Within DFT-r2SCAN, Mo3Si4C7 in No. 160 (pressure: 10 GPa) (remark: doubtful: the average over energy may be far from the value at the Fermi level itself, and can even change the other way) is found to have a DOS near EF (about ±0.4 eV) of 0.335 states/eV per atom. Al3Ga3Sb2PAs3 in No. 8 (uniaxial [100] strain of +1.5%) was studied in DFT-PBEsol, where its harmonic average of the effective mass of holes over crystal directions equals 0.161 mₑ, its energy difference ΔE with respect to the unstrained lattice equals 1.651 meV/atom and its uniaxial tensile stress (negative in compression) equals 1.511 GPa.